[r²SCAN] SrMgTi2O6 [I4mm, No. 107]: calculated minimum direct energy gap = 3.015 eV
[HSE06@PBE] CdZnS2 [P3m1, No. 156], at the lattice parameters of CdZnSe2: calculated minimum direct energy gap = 2.010 eV